Computed values

LAK on r²SCAN geometries predicts that a Ga atom (bonded to 5 O at 1.87 to 2.09 Å) in melt-quenched amorphous InGaZnO$_4$ (quench rate 3 K/ps) (defect-free, melt-quenched sample 3) (remark: such values missed their lab check; a learned potential made the glass) has a quadrupole coupling C_Q of ⁷¹Ga of -7.5 MHz. r²SCAN with semicore states predicts that a Ga atom (bonded to 5 O at 1.86 to 2.22 Å) in In-Ga-O in the amorphous phase (In:Ga at. ratio 1:1) (defect-free, melt-quenched sample 4) (remark: such values missed their lab check; a learned potential made the glass) has a quadrupole coupling C_Q of ⁷¹Ga of -21.1 MHz.